Computed values

rev-vdW-DF2 predicts that Bi_2 on bare Si(100)-p(2×2) featuring buckled surface dimers, no passivation (lowest-lying isomer found, unreacted with the support) (remark: the same calculation in r2SCAN+rVV10 missed its lab check) has a binding energy per atom against isolated adatoms (positive if bound) of 0.78 eV, an energy to detach one atom as an isolated adatom of 1.57 eV and a binding energy per atom against free atoms (positive if bound) of 3.53 eV.